Calculated properties

monoclinic Li2LaBiSe4 (P2/m), P at the Se position (next to 2 Bi, 1 La and 3 Li), site fraction 1/16 by r²SCAN → substitutional energy 2.49 eV
fcc Ir (Fm-3m), Pt substituting for Ir, 1 in 27 by r²SCAN (remark: doubtful: it includes the strain energy of another functional's geometry) → substitutional energy 0.31 eV